one adsorbed S atom on an Rh(100) substrate / r2SCAN+rVV10 (remark: this method missed its lab check on barriers; the program warned about an electronic state) / hopping diffusion barrier in the easiest direction: 1.155 eV
a-SrTiO3, reaction Ti-O + H2 → Ti-H + H-O of one molecule with one Ti-O bond, at the bond with the lowest transition state found / r2SCAN on r2SCAN+rVV10 geometries (remark: barely checked against measurements; a learned potential made the glass; probably about 0.2 eV too low, to judge by coupled cluster on molecules; the search is unsure in glasses with a metal; reducing the cations instead may be far more favourable; the attacked bond doesn't fully break; includes the molecule's move from another atom, where it may react more easily) / activation barrier (from the molecule's lowest state beside the bond): 0.43 eV
pristine AlN (10-10) facet, surface Al atom (bonded to 3 N, and to C of the adsorbate; 0.1 Å above the adsorbate-free surface's top heavy atom) beside intact adsorbed AlEt3, coverage 1.08 per nm² / HSE06 ΔSCF on r2SCAN+rVV10 geometries (remark: its lab check passed, but had no case like this; partly dissociated, with a bond stretched by over 18%; its calibration, in a metal, may not carry over; at best metastable, as a reacted form is lower) / core-level Al 2p3/2 binding energy (from the vacuum level of the adsorbate-free surface, calibrated to one measured line): 78.01 eV
TiC in Fm-3m, Hf diffusing by the vacancy mechanism, on Ti's site, paired with a vacancy of Ti / r2SCAN / Bader charge of Hf (at the transition state): 1.75 e / magnetic moment of Hf (at the transition state): 0 μB / relaxation volume (at the transition state): 11.8 Å³ / shortest Hf-C distance (at the transition state): 2.00 Å
aqueous conversion of [CeF4(H2O)3]⁻ (distorted capped trigonal prismatic, doublet) to [CeF4(H2O)2]⁻ (octahedral, doublet), balanced by liquid water / r2SCAN-D4/SMD//B3LYP-D4 with no outer waters (remark: not checked against measurements; Ce's f orbital was held fixed, which can move it by several kJ/mol) / standard Gibbs energy change at 25 °C: -7.5 kJ/mol
a single Sb adatom on monolayer MoTe2, unreacted with the surface / HSE06+D3(BJ)//r2SCAN+rVV10 (remark: the same calculation in r2SCAN+rVV10 missed its lab check) / binding energy against the free atom (positive if bound): 0.68 eV
Si2N2O in Cmc21, Ni on Si's site, net spin 3 μB at charge -1 and 2 μB at charge -2 / HISS (remark: this method missed its lab check) / transition level above valence band (-1/-2): 3.59 eV / transition level below conduction band (-1/-2): 3.84 eV
Ni2Si in Pnma, interstitial Ge / optB86b-vdW on r2SCAN geometries (remark: not checked against measurements; it pushes an atom of Si off its site) / solution energy (against bulk Ge): 4.02 eV
reaction Ru(tmm)(CO)3* + O* → Ru(CO)3* + CH2C(CH2)CH2O* on Ru(10-11), tmm: trimethylenemethane / harmonic transition-state theory on RPBE//rev-vdW-DF2 (remark: only an estimate, as no saddle converged) / log10 of the forward rate constant in s⁻¹ (200 °C, per site at unit coverages): -6.1 / log10 of the forward rate constant in s⁻¹ (300 °C, per site at unit coverages): -2.8 / log10 of the forward rate constant in s⁻¹ (400 °C, per site at unit coverages): -0.4
single Sn adatom at a close-packed step of fcc Co(100) / transition-state theory on RPBE (remark: the same calculation in r2SCAN+rVV10 missed its lab check on barriers; the prefactor is assumed, and may be tenfold off) / rate per path of descending the step by exchange (25 °C): 0.0085 s⁻¹ / rate per path of descending the step by exchange (100 °C): 6.5 s⁻¹ / rate per path of descending the step by exchange (250 °C): 13000 s⁻¹ / rate per path of descending the step by exchange (400 °C): 850000 s⁻¹
α-cristobalite SiO2(101) surface with 4.9 single silanol groups per nm², band of the Si-O stretch of OH bonded to Hf and Si (one mode per cell) at the reacting site after the step Hf-O-H* + SiH3(NiPr2) → Hf-O-SiH3* + HNiPr2 (earlier: HfCl4 binds at O-H and loses Cl as HCl, then H2O replaces the grafted group's Cl with OH, releasing HCl (three times)), 1.6 nm² cell / r2SCAN+rVV10 (remark: the product may have lower forms) / mean length of the stretching bonds: 1.669 Å / Cartesian force constant between the bond's two atoms (along the bond): 19.9 eV/Å²
amorphous In-Ga oxide (In:Ga = 1:5), O atom (bonded to 3 Ga; 2.88 Å from the defect) at an O vacancy (charge +2; the missing O was bonded to 3 Ga; nearest metals Ga at 1.4 Å, Ga at 2.2 Å, Ga at 2.4 Å, Ga at 3.4 Å and Ga at 3.5 Å) / r2SCAN (remark: such values missed their lab check; a learned potential made the glass; the structure isn't a minimum in HSE06; includes a lasting rearrangement of the glass) / quadrupole coupling C_Q of ¹⁷O: 4.26 MHz / field-gradient asymmetry η: 0.67
amorphous InGaZnO_x (In/Ga/Zn molar ratio 1/3/6), Ga atom (bonded to 4 O; 3.68 Å from the defect) at an O vacancy (charge 0; the missing O was bonded to 2 Ga and 1 Zn; nearest metals Ga at 1.0 Å, Ga at 2.0 Å, Zn at 2.4 Å, Zn at 3.1 Å and Zn at 3.6 Å) / r2SCAN (remark: such values missed their lab check; a learned potential made the glass) / quadrupole coupling C_Q of ⁷¹Ga: -11.7 MHz / field-gradient asymmetry η: 0.34
rutile TiO2 in P42/mnm, Ru on Ti's site, net spin 1 μB at charge -1 and 0 μB at charge -2 / DD-r2SCAN (remark: depends on the cell's size) / mass-weighted displacement ΔQ between the charge states (-1/-2): 1.34 amu^½ Å / largest displacement of an atom between the charge states (-1/-2): 0.05 Å
initially bare Si(100), with buckled dimers (p(2×2)), after adding 13.5 F per nm², one impact of a neutral 75 eV Ar atom, incident along the normal, aimed at a point 0.1 Å from the middle of the widest gap between the top atoms, on a line that passes 1.44 Å from F 0.5 Å below the top and 0.89 Å from Si 3.5 Å below the top, slab at 0 K, depths below the host's highest atom, negative above it / r2SCAN molecular dynamics (remark: one trajectory, not a mean) / kinetic energy of the slab (at 511.3 fs): 3.63 eV
a Si vacancy with added H near the interface of amorphous SiO2 on amorphous InGaZnO4, 1.8 Å into the amorphous SiO2 from interface 1 / r2SCAN (remark: one site in one model; this method missed its lab check) / O-H bond length (charge state +1): 0.960 Å / harmonic O-H stretch wavenumber (charge state +1): 3839 cm-1 / anharmonic O-H stretch wavenumber (charge state +1): 3668 cm-1 / harmonic O-D stretch wavenumber (charge state +1): 2795 cm-1 / anharmonic O-D stretch wavenumber (charge state +1): 2703 cm-1
OH-terminated m-HfO2(001) (7.6 bridging OH nm⁻²), surface O atom (bonded to 2 Hf, and to B of the adsorbate; accepting an H bond from O; 0.1 Å below the adsorbate-free surface's top heavy atom) beside intact adsorbed BF3, coverage 0.95 per nm² / HSE06 ΔSCF on r2SCAN+rVV10 geometries (remark: its lab check passed, but had no case like this) / core-level O 1s binding energy (from the vacuum level of the adsorbate-free surface, calibrated to one measured line): 536.41 eV / core-level O 1s binding-energy shift (relative to the substrate's own line): 1.10 eV
OH-terminated m-ZrO2(-111) (4.5 bridging OH nm⁻²), surface Zr atom (bonded to 7 O, and to O of the adsorbate; 1.7 Å below the adsorbate-free surface's top heavy atom) beside adsorbed atomic O, coverage 0.75 per nm² / r2SCAN+rVV10 (remark: a bond of the surface opens) / shortest bond length Zr-O: 2.16 Å / longest bond length Zr-O: 2.33 Å / bond length Zr-O (to the adsorbate): 2.19 Å
fluorinated m-HfO2(-111) with 18.3 F/nm², reaction Hf(NMe2)4* → Hf vacancy + Hf(NMe2)4(g) at a top Hf atom (originally bonded to 6 F; already out on the surface, 6.3 Å from its lattice site), in a rebuilt form of the surface, 1.31 nm² cell / rev-vdW-DF2//r2SCAN+rVV10 (remark: not checked against measurements; includes a rearrangement of the surface; the surface has many rebuilt forms, and lower ones may exist; the surface is metastable, as it has a lower form) / desorption energy of the etch product: 2.57 eV
isolated slab with 6 metal-atom layers built from bulk P42/nmc HfO2 in the (101) orientation, indexed on a 3.6 × 3.6 × 5.2 Å cell, with 2 H2O taken up on each face, doped with 2 Gd for Hf and 1 O vacancy per 45 Å² cell, dopants in the outermost cation layer at the face with the lower vacuum level before doping / one-shot HSE06 on r2SCAN+rVV10 orbitals and geometries (remark: not checked against measurements; includes the doped film's leaving its phase) / solution energy (taking up bixbyite Gd2O3 and giving off monoclinic HfO2): -0.826 eV per Gd
initially clean Mo(100) with 5.1 Cl atoms added per nm², recoil ejection of Cl from the surface, kick along the outward normal to the Cl atom, which has 2 Cl-Mo bonds to the surface and is outermost, 0.79 nm² cell at 0 K / r2SCAN / mean length of its Cl-Mo bonds to the surface (before the kick): 2.49 Å / Bader charge of the kicked Cl (before the kick): -0.59 e / mean Bader charge of the Mo bonded to it (before the kick): 0.24 e
Ru in place of Si at the coincident-lattice interface between the Si-terminated (111) face of CoSi2 and a graphene bilayer, substituting on the most compressed Si site, one solute atom per 1.10 nm², matched at 3:7 surface cells, rotated by 10.9°, graphene strained by 0.1% and 0.1% / r2SCAN+rVV10 (remark: not checked against measurements; an idealized interface, with no sites tried inside the graphene) / segregation energy from a substitutional site in bulk CoSi2 (negative if bound): -0.15 eV
ZnS in F-43m, in shear on (111) along [11-2], other stresses relaxed / HSE06 on r2SCAN geometries (remark: on a coarse k-mesh that may miss the band edges) / band gap (at r2SCAN's highest stress): 1.85 eV
bixbyite In2O3 in Ia-3, Hg substitutional on In, charge 0, spin 1/2, on the In site with 6 O at a mean 2.19 Å, about C2 symmetry, nucleus: In with 6 O at 2.13 to 2.23 Å, 2.21 Å from the atom with the most spin, mean of 2 alike / DD-PBE0 on HSE06 geometries / quadrupole coupling eQVzz/h of ¹¹⁵In: 119 MHz / net spin on the atom (in its Voronoi cell): -0.001 electrons
a-InGaO (In:Ga = 2:1), O atom (bonded to 2 In and 2 Ga; to 3 In and 2 Ga without the defect; 2.85 Å from the defect) at interstitial H (charge -1; as a hydroxyl; nearest metals Ga at 2.6 Å, In at 2.7 Å, In at 2.7 Å, In at 2.8 Å and Ga at 3.0 Å) / HSE06 on r2SCAN geometries (remark: such values missed their lab check; a learned potential made the glass; it may ionize in a larger cell; metals trap two of the electrons, and in HSE06 such forms are almost never as stable as charge +1) / quadrupole coupling C_Q of ¹⁷O: -3.23 MHz
RhSi in Pnma, Ir on Rh's site, rich limits set by the pure elements or spontaneous vacancies, ignoring other compounds / optB86b-vdW on r2SCAN geometries (remark: not checked against measurements) / solution energy (Rh-rich, Ir from bulk Ir): 0.22 eV / solution energy (Si-rich, Ir from bulk Ir): -1.35 eV
TiN (100) surface, bare before adsorption, with 8.4 × 10¹⁴ S atoms/cm² adsorbed, reaction 1/2 S2(g) → S(surface), 0.71 nm² cell / r2SCAN+rVV10 (remark: not checked against measurements; a rebuilt layer, which a real surface needn't reach; the slab may be too thin) / mean reaction energy (from zero up to this coverage): -1.41 eV / mean reaction energy (from 5.6 per nm² up to this coverage): -1.23 eV
reaction of H3PO4 with the aluminum silicate model compound Al(OH)2(H2O)-OSi(OH)3 to break the Al–O bond under aqueous conditions, 3 further explicit waters, etchant at 1 mol/L, a path on which the metal first binds the new group / LC-ωPBE-D3(BJ)/SMD//B3LYP-D4 (remark: this method missed its lab check; includes the metal's uptake of water; the metal may hold too few waters; forms with a further bridge, which can be much lower, were left out) / Gibbs energy of the reactant complex relative to the separated reactants (25 °C): -20.8 kJ/mol / Gibbs energy of the first intermediate relative to the separated reactants (with the bond whole and a new group other than water on the metal, 25 °C): -14.6 kJ/mol / Gibbs energy of the second intermediate relative to the separated reactants (with the bond whole and a new group other than water on the metal, 25 °C): -53.2 kJ/mol / Gibbs energy of the third transition state relative to the separated reactants (2 H transfers, 25 °C): -22.0 kJ/mol
amorphous InGaZnO_x (In/Ga/Zn molar ratio 2/1/3), O atom (bonded to 2 In and 1 Zn at 1.89 to 2.10 Å), defect-free, quenched sample 7 / r2SCAN (remark: such values missed their lab check; a learned potential made the glass) / quadrupole coupling C_Q of ¹⁷O: 4.52 MHz / field-gradient asymmetry η: 0.36
theta-Al2O3 in C2/m, vacancy of Al next to interstitial H, charge -1, spin 1/2, on the Al site with 4 O at a mean 1.77 Å, about Cs symmetry, nucleus: Al with 4 O at 1.73 to 1.79 Å, 3.19 Å from the atom with the most spin / PBEsol on HSE06 geometries (remark: the isotropic part lacks core polarization) / isotropic ²⁷Al hyperfine coupling a: -0.84 MHz / axial ²⁷Al hyperfine coupling b (A∥ = a + 2b): 0.48 MHz
the first intermediate in the aqueous cleavage of the Si-Si bond of Si(OH)3-SiH2SiH3 (a cluster model of silicon) by water, 3 further explicit waters, in pure water, associative path; at this point: adduct / B3LYP-D4/C-PCM / Si-Si distance (bond to the leaving group): 2.347 Å
CaAg2 in Imma / r2SCAN + spin-orbit coupling (remark: not checked against measurements) / ballistic conductance per area (across the (001) plane): 0.473 ×10¹⁵ S/m² / ballistic conductance per area (across the (100) plane): 0.544 ×10¹⁵ S/m² / ballistic conductance per area (across the (010) plane): 0.410 ×10¹⁵ S/m² / ballistic conductance per area (across the (110) plane): 0.538 ×10¹⁵ S/m² / ballistic conductance per area (across the (101) plane): 0.537 ×10¹⁵ S/m² / ballistic conductance per area (across the (011) plane): 0.440 ×10¹⁵ S/m²